Simulation summary

At the HSE06 ΔSCF on r2SCAN geometries level, the Cl_S–V_S center in 2H-WS2 (P6_3/mmc) (2H polytype, at the measured lattice, charge -1, atom: S with 3 W at 2.40 to 2.46 Å and 1 Cl at 3.10 Å, 3.1 Å from the defect) (remark: such values missed their lab check, which had only other elements) shows a change in sulfur 2p binding energy from its perfect-crystal value of -0.68 eV.
At the HSE06 ΔSCF on r2SCAN geometries level, the Al_Si–S_O center in low quartz (SiO2) (charge -1, atom: S with 1 Si at 2.03 Å and 1 Al at 2.21 Å, part of the defect) (remark: such values missed their lab check, which had only other elements) shows a S 2p XPS chemical shift vs. S on the O site (q = 0) of -1.81 eV.
According to HSE06 ΔSCF on r2SCAN geometries, S on Si's site next to Sb on Si's site in diamond cubic Si (Fd-3m) (charge +1, atom: S with 3 Si at 2.29 Å, part of the defect) (remark: such values missed their lab check, which had only other elements; one k-point can split like atoms by about 0.3 eV; less sure, as charge may have moved towards the hole) has a S 2p XPS chemical shift vs. S on the Si site (q = 0) of 0.19 eV.
According to HSE06 ΔSCF on r2SCAN geometries, H_i in 2H-MoS2 (P6_3/mmc) (2H polytype, at the measured lattice, charge -1, atom: S with 1 H at 1.44 Å and 3 Mo at 2.43 to 2.74 Å, 1.4 Å from the defect) (remark: such values missed their lab check, which had only other elements) has a change in sulfur 2p binding energy from its perfect-crystal value of -0.01 eV.